Relaxed structures from a DFT study of a Si vacancy near the interface of SiO2 on Si(111)

They can include metastable forms and reference structures, such as a clean host or a free molecule. Learned potentials proposed many of the starting structures, and made any amorphous part.

A periodic cell (H6O85Si181, charge +2), relaxed in r2SCAN:
272
Lattice="11.5491 0 0 0 13.3358 0 -0.2515 0.7446 30.4363" pbc="T T T"
Si 7.591 0.196 0.63
Si 9.532 3.624 0.562
Si 11.424 0.284 0.676
Si 1.948 3.448 0.719
Si 0.022 6.893 0.714
Si 3.745 6.926 0.711
Si 1.84 10.274 0.707
Si 5.591 10.333 0.685
Si 9.578 10.255 0.654
Si 3.767 0.391 0.76
Si 5.666 3.597 0.8
Si 7.607 6.844 0.815
Si 7.583 9.161 1.333
Si 7.639 2.458 1.385
Si 11.455 2.508 1.434
Si 1.839 12.522 1.421
Si 1.893 5.716 1.476
Si 9.603 5.809 1.478
Si 3.741 9.146 1.512
Si 11.487 9.132 1.482
Si 5.66 12.524 1.503
Si 9.53 12.47 1.459
Si 5.655 5.815 1.565
Si 3.817 2.502 1.741
Si 7.607 9.163 3.74
Si 7.634 2.476 3.777
Si 11.463 2.5 3.811
Si 1.864 5.78 3.84
Si 9.575 5.812 3.833
Si 11.466 9.145 3.834
Si 1.836 12.505 3.797
Si 9.534 12.486 3.814
Si 5.676 5.827 3.899
Si 3.761 9.153 3.859
Si 5.676 12.505 3.855
Si 3.781 2.495 4.032
Si 9.546 1.374 4.603
Si 7.633 4.702 4.594
Si 11.48 4.703 4.641
Si 1.838 8.018 4.619
Si 9.524 8.049 4.595
Si 5.704 8.064 4.624
Si 3.747 11.389 4.628
Si 7.609 11.372 4.596
Si 11.465 11.381 4.598
Si 1.817 1.37 4.655
Si 5.734 1.375 4.673
Si 3.773 4.729 4.722
Si 1.825 1.371 7.014
Si 5.717 1.375 7.02
Si 9.545 1.379 6.968
Si 7.633 4.718 6.96
Si 11.48 4.717 6.993
Si 1.842 8.038 6.978
Si 5.705 8.065 6.983
Si 9.536 8.055 6.97
Si 3.756 11.39 6.989
Si 7.619 11.378 6.964
Si 11.461 11.385 6.958
Si 3.774 4.728 7.053
Si 9.548 3.604 7.748
Si 3.77 0.277 7.794
Si 7.634 0.262 7.782
Si 11.449 0.257 7.788
Si 1.842 3.602 7.791
Si 5.718 3.609 7.768
Si 7.618 6.939 7.771
Si 11.459 6.941 7.773
Si 3.778 6.957 7.785
Si 1.824 10.266 7.75
Si 5.691 10.286 7.766
Si 9.542 10.277 7.763
Si 7.628 0.26 10.145
Si 11.45 0.258 10.149
Si 1.853 3.612 10.14
Si 5.726 3.613 10.122
Si 9.56 3.612 10.104
Si -0.067 6.95 10.143
Si 3.776 6.959 10.138
Si 7.621 6.951 10.145
Si 1.82 10.264 10.104
Si 5.697 10.284 10.122
Si 9.546 10.284 10.13
Si 3.774 0.28 10.164
Si -0.082 2.494 10.896
Si 3.797 2.532 10.909
Si 7.651 2.505 10.897
Si 1.861 5.833 10.929
Si 5.695 5.824 10.914
Si 9.545 5.826 10.897
Si 3.755 9.188 10.886
Si 7.625 9.183 10.917
Si 11.45 9.165 10.948
Si 1.834 12.475 10.899
Si 5.704 12.492 10.939
Si 9.526 12.492 10.972
Si -0.057 2.491 13.242
Si 3.744 9.189 13.226
Si 1.835 12.459 13.247
Si 7.676 2.473 13.279
Si 3.829 2.568 13.26
Si 1.885 5.839 13.294
Si 5.666 5.832 13.306
Si 9.587 5.84 13.277
Si -0.103 9.153 13.322
Si 7.633 9.18 13.276
Si 5.712 12.473 13.303
Si 9.507 12.486 13.348
Si 1.908 1.382 13.868
Si 7.637 4.722 13.854
Si 5.726 1.392 13.995
Si -0.039 4.702 14.035
Si 5.675 8.089 13.954
Si 9.599 1.392 14.121
Si 9.507 8.03 14.12
Si 1.855 8.064 14.064
Si -0.114 11.385 14.093
Si 3.766 11.385 14.063
Si 3.768 4.752 14.232
Si 7.595 11.356 14.211
Si 1.979 1.368 16.152
Si 5.891 1.416 16.31
Si 5.613 8.09 16.26
Si 0.09 4.782 16.377
Si 1.809 8.145 16.413
Si 3.762 11.428 16.416
Si 11.331 11.355 16.449
Si 9.598 1.351 16.507
Si 9.392 7.819 16.482
Si 7.566 11.269 16.636
Si 3.787 4.893 16.687
O 6.339 2.906 16.909
Si 7.278 6.698 17.15
Si 0.122 13.623 17.095
Si 3.903 13.697 17.066
Si 1.909 3.455 17.218
Si -0.071 6.974 17.207
Si 1.767 10.373 17.154
Si 7.647 13.545 17.218
Si 3.755 7.173 17.332
Si 9.464 10.048 17.333
Si 5.549 10.181 17.32
Si 9.995 3.497 17.37
Si 6.028 4.446 17.365
H 3.853 13.748 18.546
O 0.547 13.791 18.677
O 7.429 0.525 18.819
O 1.538 2.992 18.769
O 6.956 6.785 18.8
O 1.646 10.346 18.779
O 9.874 3.829 18.945
O 4.098 7.487 18.933
O 5.238 9.877 18.925
O 9.558 9.828 18.97
Si 6.556 5.338 19.516
Si 0.187 6.84 19.535
Si 1.203 1.625 19.598
H 1.251 5.862 19.852
Si 4.536 8.752 19.897
O 8.034 11.642 20.002
O 10.288 6.244 20.068
O 0.611 8.302 20.139
Si 9.536 4.811 20.238
O 7.926 4.868 20.243
Si 1.62 9.587 20.204
Si 8.04 13.243 20.177
O 2.538 1.062 20.291
Si 8.919 10.341 20.374
O 9.529 13.814 20.383
O 5.332 5.333 20.592
O 3.147 9.223 20.57
O 0.113 1.926 20.739
O 7.99 9.235 21.079
O 5.537 8.479 21.151
O 1.127 10.657 21.288
O 10.068 10.73 21.412
O 7.182 13.668 21.437
Si 10.637 0.903 21.477
O 4.781 1.346 21.531
O 10.002 4.164 21.61
Si 3.187 1.431 21.723
O -0.143 12.911 21.955
O 2.747 2.935 22.139
Si 6.712 9.156 22.072
Si -0.126 11.299 22.058
Si 5.215 5.486 22.219
Si 6.026 0.826 22.411
O 6.662 6.09 22.608
O 1.404 6.778 22.562
O 6.296 10.624 22.608
O 10.041 1.781 22.703
O 3.96 6.412 22.694
Si 10.438 3.349 22.93
O 2.656 13.752 22.869
O 5.161 4.074 22.999
H 0.629 7.186 22.956
O 0.452 3.494 23.177
O 5.534 12.965 23.345
O 6.623 1.975 23.355
Si 2.006 3.387 23.518
O 7.093 8.388 23.462
Si 2.586 6.325 23.584
O -0.047 10.848 23.589
Si 6.02 11.546 23.908
Si 7.027 6.857 23.978
Si 6.006 3.253 24.105
O 2.506 4.794 24.069
O 9.756 3.986 24.228
Si 2.255 0.689 24.428
O 8.428 6.301 24.599
O 2.309 2.285 24.66
O 0.733 13.579 24.675
O 7.24 4.034 24.761
O 4.805 11.017 24.823
O 2.28 10.878 24.939
O 7.327 11.729 24.858
H 9.846 13.047 24.877
O 5.796 6.557 25.012
O 2.395 7.153 24.974
Si 0.701 10.575 24.987
Si 8.642 4.75 25.083
O 5.014 2.853 25.314
O 0.578 9.006 25.292
O 3.294 13.237 25.382
Si 3.529 11.645 25.595
Si 11.091 13.045 25.64
Si 1.488 7.924 26.073
O 0.012 11.543 26.084
Si 7.543 11.969 26.449
O 9.029 4.666 26.648
Si 5.737 6.244 26.61
O 7.544 13.54 26.823
Si 5.08 3.235 26.888
O 0.37 7.111 26.949
O 8.943 11.283 26.89
O 10.92 13.981 26.934
O 5.804 4.683 27.011
O 7.042 7.021 27.123
O 4.373 6.787 27.25
O 2.491 8.587 27.163
O 3.745 11.416 27.186
O 6.363 11.268 27.274
O 3.622 3.305 27.558
O 5.899 2.098 27.677
O 10.913 3.167 27.795
O 10.643 9.357 27.782
Si 7.29 1.337 27.944
O 1.545 1.771 27.907
O 8.465 2.414 27.851
Si 9.397 3.716 27.906
Si -0.056 1.67 28.025
Si 3.775 8.072 28.004
O 4.911 9.213 28.038
Si 5.015 10.823 28.002
O 9.478 7.035 28.066
Si 10.92 7.767 28.053
Si 9.32 10.255 28.076
O 8.077 9.222 28.246
Si 7.978 7.609 28.266
Si 2.679 2.629 28.668
O 9.217 4.45 29.346
O 7.273 14.043 29.435
O 11.065 1.09 29.475
O 0.015 7.594 29.523
O 3.375 7.667 29.509
O 9.484 11.09 29.451
O 5.054 11.351 29.522
O 3.507 1.576 29.6
O 1.985 3.809 29.565
O 7.285 7.193 29.654
H 1.602 10.97 29.652
H 5.253 4.353 29.755

A periodic cell (H6O85Si181, charge +3, net moment 1 μB), relaxed in r2SCAN:
272
Lattice="11.5491 0 0 0 13.3358 0 -0.2515 0.7446 30.4363" pbc="T T T"
Si 7.572 0.209 0.615
Si 9.528 3.635 0.557
Si 9.577 10.264 0.646
Si 11.415 0.298 0.668
Si 3.758 0.408 0.748
Si 1.946 3.459 0.708
Si 0.023 6.901 0.704
Si 3.739 6.937 0.696
Si 1.836 10.287 0.701
Si 5.584 10.343 0.686
Si 5.663 3.613 0.791
Si 7.608 6.854 0.804
Si 7.587 9.178 1.344
Si 7.639 2.472 1.388
Si 11.458 2.523 1.441
Si 1.837 12.538 1.421
Si 1.9 5.726 1.487
Si 9.611 5.821 1.484
Si 11.49 9.143 1.484
Si 3.738 9.158 1.516
Si 5.657 12.54 1.511
Si 9.524 12.486 1.453
Si 5.656 5.832 1.563
Si 3.824 2.519 1.742
Si 7.624 2.493 3.778
Si 11.453 2.518 3.818
Si 9.565 5.829 3.839
Si 7.599 9.185 3.753
Si 11.458 9.159 3.836
Si 1.827 12.523 3.796
Si 9.521 12.507 3.811
Si 1.854 5.793 3.852
Si 5.667 5.845 3.898
Si 3.748 9.165 3.864
Si 5.667 12.524 3.86
Si 3.771 2.512 4.033
Si 9.537 1.395 4.615
Si 7.625 4.721 4.603
Si 1.83 8.032 4.634
Si 5.697 8.082 4.636
Si 9.518 8.069 4.608
Si 3.741 11.406 4.629
Si 7.605 11.399 4.616
Si 11.457 11.4 4.596
Si 1.81 1.388 4.663
Si 5.73 1.394 4.684
Si 3.769 4.745 4.737
Si 11.471 4.721 4.661
Si 1.813 1.392 7.022
Si 5.707 1.4 7.032
Si 9.529 1.405 6.984
Si 7.618 4.738 6.97
Si 11.458 4.733 7.017
Si 1.825 8.048 6.997
Si 5.692 8.083 6.996
Si 9.52 8.074 6.984
Si 3.748 11.411 6.989
Si 7.61 11.419 6.991
Si 11.448 11.409 6.956
Si 3.764 4.743 7.069
Si 1.814 10.287 7.738
Si 3.759 0.297 7.795
Si 7.623 0.306 7.83
Si 11.435 0.28 7.794
Si 1.828 3.621 7.805
Si 5.712 3.629 7.796
Si 9.525 3.625 7.781
Si 3.767 6.972 7.804
Si 7.604 6.957 7.789
Si 11.439 6.957 7.802
Si 5.684 10.31 7.77
Si 9.533 10.302 7.771
Si 9.52 3.639 10.142
Si 1.806 10.289 10.085
Si 5.688 10.313 10.125
Si 9.533 10.317 10.138
Si 3.758 0.302 10.164
Si 7.612 0.341 10.21
Si 11.431 0.285 10.155
Si 1.827 3.63 10.156
Si 5.717 3.64 10.15
Si 3.767 6.968 10.159
Si 7.599 6.968 10.162
Si 11.437 6.961 10.178
Si 11.435 2.518 10.91
Si 3.78 2.552 10.91
Si 1.836 5.855 10.934
Si 3.738 9.209 10.862
Si 7.614 9.208 10.917
Si 11.446 9.192 10.938
Si 1.816 12.496 10.89
Si 5.691 12.525 10.941
Si 7.624 2.582 11.045
Si 5.683 5.839 10.965
Si 9.501 5.84 10.967
Si 9.506 12.528 10.984
Si 3.717 9.228 13.191
Si 1.808 12.484 13.237
Si -0.104 2.519 13.259
Si 3.787 2.579 13.261
Si 1.837 5.866 13.296
Si 5.676 5.859 13.341
Si 9.482 5.852 13.344
Si -0.096 9.202 13.304
Si 7.622 9.214 13.275
Si 5.698 12.517 13.302
Si 9.477 12.541 13.358
Si 7.63 2.673 13.469
Si 1.862 1.4 13.862
Si 5.636 8.129 13.902
Si 5.7 1.44 14.011
Si -0.099 4.737 14.029
Si 3.746 11.411 14.037
Si 1.85 8.091 14.063
Si 9.53 8.075 14.078
Si 11.41 11.426 14.092
Si 9.54 1.449 14.156
Si 3.738 4.77 14.188
Si 7.577 11.392 14.206
Si 7.563 4.943 14.458
Si 1.917 1.304 16.142
Si 5.678 8.041 16.197
Si 5.721 1.292 16.332
Si 0.035 4.775 16.366
Si 9.487 7.871 16.428
Si 1.884 8.064 16.42
Si 3.749 11.301 16.379
Si 11.341 11.318 16.448
Si 9.577 1.339 16.538
Si 3.701 4.798 16.642
Si 7.56 11.31 16.631
Si 7.45 6.593 16.729
Si 3.778 13.537 17.079
Si 0.082 13.575 17.128
Si 1.806 3.388 17.192
Si -0.026 6.96 17.213
Si 1.767 10.295 17.153
Si 5.462 3.401 17.264
Si 3.875 7.095 17.337
Si 5.594 10.134 17.299
Si 9.461 10.07 17.327
Si 7.599 13.602 17.276
Si 10.01 3.468 17.406
O 7 6.12 18.256
O 6.27 3.708 18.626
H 3.765 13.614 18.556
O 0.537 13.767 18.699
O 1.5 2.974 18.765
O 1.652 10.35 18.778
O 7.402 0.537 18.879
O 4.22 7.443 18.923
O 5.29 9.851 18.906
O 9.872 3.827 18.969
O 9.555 9.804 18.953
Si 6.648 5.084 19.473
Si 0.251 6.838 19.54
Si 1.198 1.606 19.611
H 1.341 5.877 19.82
Si 4.587 8.734 19.885
O 8.088 11.646 19.994
O 10.374 6.229 20.1
O 0.647 8.304 20.143
Si 1.655 9.587 20.202
Si 8.05 13.239 20.218
O 2.553 1.065 20.28
Si 9.605 4.812 20.278
O 8.001 4.936 20.314
O 9.522 0.516 20.421
Si 8.953 10.333 20.368
O 5.423 5.351 20.499
O 3.184 9.194 20.524
O 0.128 1.919 20.764
O 5.581 8.471 21.141
O 8.016 9.241 21.084
O 1.189 10.655 21.301
O 10.129 10.697 21.38
Si 10.652 0.902 21.509
O 4.794 1.305 21.525
O 7.19 13.598 21.493
O 10.062 4.143 21.636
Si 3.201 1.41 21.721
O -0.13 12.895 21.946
O 2.777 2.916 22.144
Si 5.265 5.493 22.14
Si 6.738 9.16 22.08
Si -0.086 11.286 22.053
Si 6.021 0.791 22.436
O 1.427 6.706 22.529
O 6.683 6.12 22.578
O 3.983 6.387 22.616
O 6.304 10.626 22.605
O 10.089 1.775 22.753
O 5.228 4.065 22.893
H 0.644 7.091 22.93
O 2.656 13.731 22.86
Si 10.488 3.343 22.971
O 0.499 3.506 23.216
O 6.619 1.951 23.365
O 5.511 12.947 23.379
Si 2.057 3.373 23.534
Si 2.629 6.297 23.549
O 7.111 8.397 23.471
O -0.031 10.839 23.584
Si 6.022 11.527 23.921
Si 7.038 6.859 23.967
Si 6.018 3.267 24.059
O 2.595 4.774 24.068
O 9.792 3.993 24.253
Si 2.27 0.666 24.425
O 8.439 6.301 24.587
O 2.343 2.26 24.666
O 7.259 4.035 24.716
O 0.746 13.568 24.674
O 4.817 10.976 24.835
O 2.413 7.146 24.928
O 2.291 10.855 24.938
O 7.333 11.717 24.861
H 9.858 13.036 24.877
O 5.805 6.548 24.997
Si 0.711 10.559 24.985
Si 8.651 4.752 25.076
O 4.995 2.924 25.262
O 0.585 8.988 25.278
O 3.309 13.21 25.374
Si 3.539 11.619 25.596
Si 11.103 13.032 25.639
Si 1.511 7.908 26.044
O 0.023 11.529 26.08
Si 7.557 11.962 26.45
O 9.006 4.666 26.649
Si 5.755 6.244 26.599
Si 5.08 3.251 26.848
O 7.571 13.533 26.823
O 0.398 7.103 26.941
O 8.959 11.276 26.884
O 10.935 13.971 26.934
O 5.83 4.683 27.001
O 7.056 7.029 27.111
O 2.518 8.578 27.127
O 4.393 6.781 27.248
O 3.753 11.404 27.189
O 6.377 11.271 27.286
O 3.631 3.321 27.541
O 5.893 2.084 27.6
O 10.902 3.167 27.777
O 10.664 9.354 27.779
Si 7.279 1.339 27.925
O 1.547 1.791 27.901
O 8.452 2.42 27.874
Si 9.388 3.719 27.903
Si -0.053 1.677 28.014
O 9.497 7.033 28.049
Si 10.941 7.762 28.038
Si 3.788 8.069 27.99
O 4.926 9.208 28.044
Si 5.027 10.819 28.003
Si 9.34 10.251 28.07
O 8.097 9.22 28.247
Si 7.997 7.608 28.255
Si 2.686 2.65 28.652
O 9.225 4.46 29.344
O 7.224 0.724 29.424
O 9.496 11.092 29.446
O 11.069 1.108 29.47
O 0.023 7.59 29.517
O 3.366 7.673 29.496
O 5.055 11.351 29.524
O 3.512 1.6 29.593
O 1.994 3.829 29.557
O 7.304 7.194 29.648
H 1.597 10.985 29.646
H 5.249 4.365 29.747

A periodic cell (H6O85Si181, charge -1, net moment 1 μB), relaxed in r2SCAN:
272
Lattice="11.5491 0 0 0 13.3358 0 -0.2515 0.7446 30.4363" pbc="T T T"
Si 7.566 0.188 0.633
Si 9.521 3.613 0.567
Si 11.414 0.277 0.685
Si 1.936 3.444 0.732
Si 0.013 6.882 0.701
Si 3.73 6.919 0.701
Si 9.571 10.246 0.659
Si 1.828 10.262 0.719
Si 5.582 10.317 0.694
Si 3.754 0.381 0.768
Si 5.648 3.583 0.808
Si 7.604 6.832 0.811
Si 7.57 9.149 1.335
Si 7.62 2.448 1.391
Si 11.437 2.498 1.442
Si 1.821 12.511 1.428
Si 1.875 5.71 1.478
Si 9.591 5.797 1.482
Si 3.724 9.132 1.518
Si 11.468 9.115 1.484
Si 5.639 12.509 1.51
Si 9.508 12.464 1.455
Si 5.638 5.808 1.553
Si 3.794 2.488 1.751
Si 7.612 2.461 3.787
Si 11.44 2.486 3.824
Si 9.555 5.797 3.841
Si 7.585 9.147 3.751
Si 11.445 9.125 3.843
Si 1.815 12.489 3.808
Si 9.512 12.474 3.82
Si 1.84 5.765 3.85
Si 5.654 5.812 3.894
Si 3.737 9.132 3.872
Si 5.655 12.489 3.866
Si 3.759 2.479 4.044
Si 9.52 1.361 4.62
Si 7.607 4.69 4.602
Si 1.811 7.998 4.64
Si 5.679 8.043 4.637
Si 9.498 8.032 4.609
Si 3.724 11.369 4.636
Si 7.587 11.356 4.608
Si 11.44 11.363 4.606
Si 1.791 1.353 4.666
Si 5.709 1.358 4.686
Si 3.748 4.713 4.731
Si 11.454 4.688 4.659
Si 1.795 1.352 7.025
Si 5.69 1.359 7.034
Si 9.512 1.365 6.99
Si 7.599 4.7 6.971
Si 11.441 4.695 7.014
Si 1.805 8.006 7.008
Si 5.674 8.038 7.002
Si 9.499 8.031 6.989
Si 3.731 11.367 6.999
Si 7.593 11.363 6.981
Si 11.434 11.365 6.972
Si 3.744 4.707 7.064
Si 7.603 0.244 7.809
Si 11.416 0.24 7.804
Si 3.739 0.254 7.8
Si 1.806 3.582 7.806
Si 5.687 3.591 7.793
Si 9.506 3.59 7.784
Si 3.746 6.93 7.817
Si 7.583 6.914 7.808
Si 11.413 6.914 7.813
Si 1.798 10.241 7.763
Si 5.666 10.261 7.779
Si 9.513 10.255 7.783
Si 5.689 3.593 10.143
Si 9.496 3.599 10.144
Si 1.794 10.237 10.119
Si 5.669 10.265 10.136
Si 3.739 0.26 10.167
Si 7.589 0.259 10.173
Si 1.806 3.587 10.154
Si 3.743 6.917 10.174
Si 7.573 6.917 10.187
Si 11.404 6.907 10.193
Si 9.515 10.266 10.154
Si 11.41 13.58 10.166
Si 3.753 2.508 10.916
Si 11.411 2.483 10.919
Si 1.805 5.807 10.946
Si 3.732 9.155 10.9
Si 7.592 9.16 10.943
Si 1.798 12.454 10.904
Si 7.596 2.486 10.973
Si 5.654 5.787 10.995
Si 9.469 5.793 11.019
Si 11.423 9.136 10.963
Si 5.664 12.474 10.954
Si 9.485 12.479 10.992
Si 3.731 9.156 13.241
Si 3.784 2.534 13.261
Si 7.58 2.48 13.342
Si 11.414 2.486 13.266
Si 1.816 5.796 13.304
Si 11.423 9.131 13.335
Si 7.599 9.177 13.309
Si 1.794 12.447 13.251
Si 5.66 12.482 13.317
Si 5.629 5.763 13.376
Si 9.425 5.764 13.418
Si 9.461 12.497 13.368
Si 1.841 1.377 13.861
Si 5.66 8.037 13.975
Si 5.655 1.369 14.089
Si 11.427 4.702 14.079
Si 1.839 8.024 14.056
Si 9.48 8.016 14.133
Si 3.728 11.358 14.059
Si 11.392 11.376 14.086
Si 9.516 1.399 14.16
Si 7.545 11.369 14.22
Si 7.487 4.633 14.327
Si 3.69 4.708 14.253
Si 1.899 1.383 16.143
Si 5.684 8.085 16.285
Si 5.637 1.726 16.388
Si -0.041 4.742 16.423
Si 1.928 8.044 16.404
Si 3.726 11.422 16.411
Si 11.384 11.409 16.442
Si 9.527 8.075 16.503
Si 9.555 1.426 16.553
Si 7.511 11.436 16.645
Si 3.831 4.638 16.663
Si 7.596 4.726 16.804
Si 3.833 13.694 17.013
Si 1.773 10.288 17.095
Si 0.043 13.665 17.082
Si 7.47 0.456 17.185
Si 1.825 3.488 17.175
Si -0.022 6.993 17.156
Si 7.534 7.028 17.235
Si 3.885 6.993 17.316
Si 5.543 10.205 17.279
Si 9.488 10.268 17.31
Si 9.639 3.674 17.355
O 6.622 4.435 18.184
H 3.734 13.686 18.492
O 0.506 0.479 18.672
O 1.612 10.258 18.734
O 7.367 0.596 18.839
O 1.549 3.006 18.756
O 7.068 6.914 18.856
O 4.139 7.441 18.926
O 5.261 9.869 18.899
O 9.908 3.811 18.999
O 9.584 9.966 18.952
Si 6.748 5.428 19.49
Si 0.268 6.814 19.46
Si 1.189 1.649 19.561
H 1.348 5.832 19.736
Si 4.574 8.729 19.848
O 7.999 11.695 20.037
O 10.411 6.236 20.073
O 0.747 8.205 20.236
Si 1.661 9.568 20.173
Si 8.02 13.303 20.155
O 2.513 1.063 20.286
Si 9.633 4.815 20.251
O 9.525 0.503 20.366
O 8.041 5.023 20.367
Si 8.918 10.406 20.356
O 5.45 5.336 20.494
O 3.195 9.232 20.547
O 0.131 1.949 20.745
O 8.007 9.269 21.047
O 5.56 8.468 21.131
O 1.132 10.641 21.247
Si 10.647 0.92 21.444
O 10.059 10.759 21.425
O 4.768 1.336 21.534
O 7.207 13.724 21.457
O 10.099 4.191 21.646
Si 3.17 1.425 21.702
H 1.369 7.257 21.885
O -0.123 12.922 21.918
Si 6.736 9.149 22.037
Si -0.109 11.312 22.018
Si 5.261 5.479 22.114
O 2.744 2.926 22.152
Si 6.017 0.825 22.409
O 6.675 6.089 22.593
O 3.987 6.383 22.621
O 1.341 6.609 22.597
O 6.309 10.607 22.604
O 10.053 1.775 22.695
Si 10.465 3.337 22.945
O 5.193 4.066 22.905
O 2.659 13.742 22.864
O 0.466 3.445 23.286
O 5.537 12.941 23.326
O 6.581 1.95 23.405
O 7.121 8.382 23.434
Si 2.032 3.371 23.544
Si 2.616 6.29 23.531
O -0.004 10.878 23.558
Si 6.034 11.531 23.893
Si 7.036 6.854 23.956
Si 5.984 3.277 24.07
O 2.552 4.779 24.081
O 9.741 3.945 24.243
Si 2.283 0.681 24.423
O 8.427 6.291 24.597
O 2.365 2.269 24.68
O 7.22 4.044 24.741
O 0.76 13.585 24.689
O 4.828 10.999 24.823
O 2.439 7.161 24.912
O 2.301 10.872 24.931
O 7.333 11.723 24.857
H 9.866 13.056 24.872
O 5.803 6.568 25.001
Si 0.718 10.574 24.957
Si 8.633 4.737 25.07
O 4.967 2.942 25.283
O 0.592 9.01 25.268
O 3.323 13.223 25.375
Si 3.55 11.632 25.588
Si 11.111 13.041 25.634
Si 1.509 7.911 26.01
O 0.024 11.533 26.063
Si 7.55 11.955 26.448
O 8.998 4.646 26.645
Si 5.749 6.25 26.596
O 7.553 13.524 26.831
Si 5.071 3.259 26.866
O 0.393 7.111 26.915
O 8.953 11.272 26.885
O 10.935 13.962 26.942
O 5.82 4.692 27.016
O 7.049 7.031 27.114
O 2.507 8.572 27.115
O 4.383 6.778 27.246
O 3.758 11.408 27.181
O 6.374 11.254 27.28
O 5.893 2.088 27.604
O 3.628 3.318 27.573
O 10.897 3.156 27.782
O 10.659 9.353 27.772
Si 7.271 1.331 27.938
O 1.545 1.786 27.903
O 8.453 2.401 27.872
Si 9.381 3.708 27.907
Si -0.055 1.667 28.027
O 9.496 7.03 28.025
Si 10.942 7.76 28.025
Si 3.77 8.064 27.988
O 4.913 9.201 28.027
Si 5.022 10.81 28.005
Si 9.336 10.248 28.076
O 8.095 9.212 28.243
Si 7.997 7.599 28.257
Si 2.679 2.636 28.678
O 9.211 4.446 29.343
O 9.488 11.084 29.448
O 7.213 14.05 29.43
O 11.069 1.092 29.477
O 0.013 7.577 29.504
O 3.353 7.674 29.492
O 5.05 11.332 29.523
O 3.499 1.573 29.602
O 1.976 3.811 29.57
O 7.31 7.179 29.644
H 1.59 10.958 29.662
H 5.231 4.331 29.762
